Task: estimate the DFT (r2SCAN) result for CsZn₄P₃ (P4/mmm) (remark: another defect is cheaper).
Answer: energy of the cheapest swap of two unlike atoms 4.46 eV

Q: What does DFT (r2SCAN) give for CuGePSe (R3m)?
A: The energy of the cheapest swap of two unlike atoms is 0.55 eV.

Task: estimate the DFT (r2SCAN) result for Pt₃Ge₂ (Cmcm).
Answer: energy of the cheapest swap of two unlike atoms 1.38 eV

Q: What does r2SCAN+rVV10 give for AgSbSe (Pnma)?
A: The energy of the cheapest swap of two unlike atoms is 1.18 eV.

Q: What does DFT (r2SCAN) give for Gd2MgO4 (Pnma)?
A: The energy of the cheapest swap of two unlike atoms is -0.11 eV.

Task: estimate the DFT (r2SCAN) result for ScMnSi (Pnma).
Answer: energy of the cheapest swap of two unlike atoms 1.87 eV

Q: What does r2SCAN+rVV10 give for BiIn3Te2 (P3m1) (elements: metals)?
A: The energy of the cheapest swap of two unlike atoms is -0.32 eV.

Q: What does r2SCAN+rVV10 give for Mg₂HgZn₂Se₅ (C2) (elements: metals)?
A: The energy of the cheapest swap of two unlike atoms is 0.01 eV.

Q: What does DFT (r2SCAN) give for Fe₃Ni₃P₂ (C2)?
A: The energy of the cheapest swap of two unlike atoms is 0.04 eV.

Task: estimate the DFT (r2SCAN) result for TlAlTe2 (I4/mcm).
Answer: energy of the cheapest swap of two unlike atoms 2.76 eV

Task: estimate the hybrid DFT (HSE06) result for wurtz-stannite Ag₂CdGeS₄.
Answer: energy of the cheapest swap of two unlike atoms 0.23 eV

Q: What does DFT (r2SCAN) give for Rb₃AuSn₄ (Pmmn)?
A: The energy of the cheapest swap of two unlike atoms is 1.48 eV.

Q: What does hybrid DFT (HSE06) give for Zn₂SnGeP₄ (I4̄)?
A: The energy of the cheapest swap of two unlike atoms is 0.06 eV.

Task: estimate the DFT (r2SCAN) result for FeWN₂ (P6₃/mmc).
Answer: energy of the cheapest swap of two unlike atoms 2.55 eV

Task: estimate the DFT (r2SCAN) result for MnGa (P2₁).
Answer: energy of the cheapest swap of two unlike atoms 0.53 eV

Task: estimate the DFT (r2SCAN) result for CuMg₂GaS₄ (Pmn2₁) (elements: metals).
Answer: energy of the cheapest swap of two unlike atoms 0.23 eV

Task: estimate the DFT (r2SCAN) result for half-Heusler MgAuSn.
Answer: energy of the cheapest swap of two unlike atoms 1.12 eV

Task: estimate the r2SCAN+rVV10 result for defect chalcopyrite cadmium gallium telluride (I4̄).
Answer: energy of the cheapest swap of two unlike atoms 0.33 eV

Q: What does DFT (r2SCAN) give for Nd2Co13Ru4 (R3m)?
A: The energy of the cheapest swap of two unlike atoms is -0.29 eV.

Q: What does DFT (r2SCAN) give for GdPt2In5Sn2 (I4/mmm)?
A: The energy of the cheapest swap of two unlike atoms is -0.10 eV.

Q: What does DFT (r2SCAN) give for Mn₂Fe₃Al₄ (I4/mmm) (elements: metals)?
A: The energy of the cheapest swap of two unlike atoms is 0.07 eV.

Task: estimate the DFT (r2SCAN) result for MnIr8 (I4/mmm).
Answer: energy of the cheapest swap of two unlike atoms -0.09 eV

Task: estimate the DFT (r2SCAN) result for Sr₂LaBiO₆ (P2₁/c).
Answer: energy of the cheapest swap of two unlike atoms 0.23 eV

Q: What does DFT (r2SCAN) give for HfTi₂N₄ (Cmcm)?
A: The energy of the cheapest swap of two unlike atoms is 0.86 eV.

Q: What does DFT (r2SCAN) give for Mn₃Co₂ (R3̄m)?
A: The energy of the cheapest swap of two unlike atoms is 0.49 eV.

Task: estimate the DFT (r2SCAN) result for CuAu-I ordered InGaAs2 (P-4m2).
Answer: energy of the cheapest swap of two unlike atoms -0.10 eV

Q: What does r2SCAN+rVV10 give for Sr₂Bi₂Te₅ (P3̄m1)?
A: The energy of the cheapest swap of two unlike atoms is 0.41 eV.

Q: What does DFT (r2SCAN) give for Ti₆Fe₇Al₁₆ (Fm3̄m)?
A: The energy of the cheapest swap of two unlike atoms is 0.26 eV.

Q: What does DFT (r2SCAN) give for Mg2Zr (C2/m)?
A: The energy of the cheapest swap of two unlike atoms is 0.82 eV.

Task: estimate the DFT (r2SCAN) result for Er₂Au (Pnma).
Answer: energy of the cheapest swap of two unlike atoms 2.66 eV

Q: What does hybrid DFT (HSE06) give for Ag₂CdSiSeS₃ (Cm)?
A: The energy of the cheapest swap of two unlike atoms is 0.23 eV.

Q: What does r2SCAN+rVV10 give for Mg3ZnTe4 (I-42m) (elements: metals)?
A: The energy of the cheapest swap of two unlike atoms is -0.01 eV.